DFT results

Rh(acac)(cod) adsorbed on Rh(211) precovered with 4.5 Si per nm², 1.78 nm² cell, acac: acetylacetonate, cod: 1,5-cyclooctadiene
functional: rev-vdW-DF2
minimum bond length from adsorbed-species rhodium to surface silicon: 3.02 Å
minimum bond length from adsorbed-species carbon to surface rhodium: 2.11 Å
minimum bond length from adsorbed-species oxygen to surface silicon: 1.72 Å
d_max(C-C) within the adsorbate: 1.54 Å
maximum Rh-O bond length within the adsorbate: 2.15 Å
maximum C-O bond length within the adsorbate: 1.46 Å